Crystal	Case	Method	Result
one CO molecule on free-standing pristine hexagonal bilayer SiO2	in its physisorption well	r2SCAN+rVV10	center-of-mass height h_COM measured from the sheet midplane 4.47 angstrom; angle between the line from the molecule's O to its C and the normal that points away from the sheet 62 degrees; Bader charge of the molecule 0.00 e; d_min(C_mol–O_sheet) 3.22 angstrom; shortest distance from the molecule's O to the sheet's O 3.24 Å; d_min(C_mol–Si_sheet) 3.88 angstrom
one H2O molecule on free-standing graphene with a ten-atom hole (two fused rings) whose 8 rim atoms each carry one H	in its physisorption well	r2SCAN+rVV10	center-of-mass height h_COM measured from the sheet midplane 1.35 angstrom; in-plane c.m. offset from the middle of the defect 0.02 angstrom; angle between the line from the molecule's O to the mean of its H and the normal that points away from the sheet 2 degrees; Bader charge of the molecule 0.00 e; d_min(O_mol–H_sheet) 2.54 angstrom; shortest distance from the molecule's H to the sheet's H 2.49 Å
one H2 molecule on free-standing monolayer h-BN with a four-atom hole (one N and its three neighbours) whose 6 rim atoms each carry one H	physisorbed	r2SCAN+rVV10	center-of-mass height h_COM measured from the sheet midplane 2.15 angstrom; in-plane c.m. offset from the middle of the defect 1.22 angstrom; acute angle between the molecule's axis and the sheet's normal 53 degrees; Bader charge of the molecule 0.00 e; shortest distance from the molecule's H to the sheet's H 2.42 Å; d_min(H_mol–B_sheet) 2.99 angstrom